Computed values

With r2SCAN meta-GGA, we obtain for an O atom (bonded to 2 In and 1 Ga; 2.92 Å from the defect) at an O vacancy holding one H (charge -1; as H on metal; the missing O was bonded to 2 In and 1 Ga; nearest metals Ga at 1.5 Å, In at 1.8 Å, In at 2.3 Å, Zn at 3.1 Å and Zn at 3.2 Å) in amorphous InGaZnO4 (cooled at 3 K/ps) (remark: not checked against measurements; a learned potential made the glass; it may ionize in a larger cell; metals trap two of the electrons, and in HSE06 such forms are almost never as stable as charge +1; without the cell's charged background, about 0.2 eV higher per unit of positive charge; with the core hole its sign may differ) an initial-state chemical shift of the O 1s binding energy from its mean in the defect-free film of -0.23 eV and an O 1s binding energy shift in the initial-state approximation, relative to the same atom without the defect of -0.27 eV.